According to r2SCAN on HSE06 geometries, the complex formed by a substitutional niobium impurity at the hafnium site and the fluorine interstitial in m-HfO2 (charge +1, spin 1/2, about C1 symmetry, nucleus: Hf with 7 O at 2.06 to 2.22 Å, 2.18 Å from the atom with the most spin) (remark: the isotropic part lacks core polarization) has an isotropic ¹⁷⁷Hf hyperfine coupling a of -16.7 MHz and an axial ¹⁷⁷Hf hyperfine coupling b (A∥ = a + 2b) of -0.70 MHz.